Calculated properties

PBE0-D3(BJ) gives gaseous TaO(NH2)3 (remark: a structure keeps a stray imaginary mode) a r(Ta-O) between the central atom and the ligand of 1.712 Å, a r(Ta-N) between the central atom and the ligand of 1.983 Å, an intrinsic atomic orbital charge on the central Ta of 1.63 e and a Bader charge of the central Ta atom of 2.70 e.

ωB97X-D3(BJ) gives gaseous TaOI⁺ (doublet, cation of: iodooxotantalum) a distance between Ta and O of 1.668 Å, a distance between Ta and I of 2.519 Å and an I–Ta–O interatomic angle of 105 deg.